DFT results

DFT (r2SCAN) run on MnNiSi4 (space group P4/mmm) finished: formation energy = -0.18 eV/atom
rSCAN run on Cr3C2 (space group P4/mbm, tetragonal), +1.5% biaxial strain in the (110) plane finished: calculated band gap = 0.00 eV [expt.: unstrained Cr3C2 (Pnma): band gap = 0 eV (metallic, no gap)]